Mo2SSe3 [Pmm2], neutral Mo vacancy (site 4 of 4), 48-atom cell, from the pure elements by hybrid DFT (HSE06) (remark: doubtful: it includes the strain energy of another functional's geometry) => E_f 6.52 eV
AgSnF6 [P-1], neutral interstitial F (F_i), 32-atom supercell, referenced to the pure elements by hybrid DFT (HSE06) (remark: doubtful: it includes the strain energy of another functional's geometry) => E_f 0.75 eV
MoCu3Te4 [P-43m], neutral Te-site vacancy (V_Te), 32-atom supercell, referenced to the pure elements by hybrid DFT (HSE06) (remark: doubtful: it includes the strain energy of another functional's geometry) => E_f 2.69 eV
MgHf3Pd4 [P4/mmm], neutral Hf-site vacancy (V_Hf) (site 3 of 3), 32-atom supercell, referenced to the pure elements by r2SCAN+SOC => E_f 1.30 eV